formula	symmetry	case	theory	remark	thermoelectric power at 900 K and a carrier density of 1e+18 cm⁻³ [μV K⁻¹]	thermoelectric power at 900 K and a carrier density of 1e+19 cm⁻³ [μV K⁻¹]	thermoelectric power at 900 K and a carrier density of 1e+20 cm⁻³ [μV K⁻¹]	thermoelectric power at 900 K and a carrier density of 1e+21 cm⁻³ [μV K⁻¹]
Ag2GeTe3	Cc	n-type conduction	r²SCAN + spin-orbit coupling	The undoped crystal's own electrons and holes change the coefficient by 10 μV/K or more up to 10¹⁸ per cm³ at 300 K, up to 10¹⁹ at 600 K and up to 10²⁰ at 900 K, and the second set's often at heavier doping and lower temperature too. Those values hang on the gap, and on giving electrons and holes the same relaxation time. r2SCAN usually makes a gap too narrow. HSE06 gives these bands a gap of 0.27 eV	-26	-55	-171	-84
Ba3Y2WO9	P-3m1	electrons	HSE06 + spin-orbit coupling	-	-768	-570	-373	-179
Ag2MoO4	Fd-3m	electrons	r²SCAN + spin-orbit coupling	-	-716	-518	-327	-173
stannite Cu2HgSnSe4	-	hole transport	r²SCAN + spin-orbit coupling	The undoped crystal's own electrons and holes change the coefficient by 10 μV/K or more up to 10¹⁹ per cm³ at 300 K, up to 10²⁰ at 600 K and up to 10²⁰ at 900 K, and the second set's often at heavier doping and lower temperature too. Those values, of which some even have their sign reversed, hang on the gap, and on giving electrons and holes the same relaxation time. r2SCAN can close a real gap	-71	-56	98	145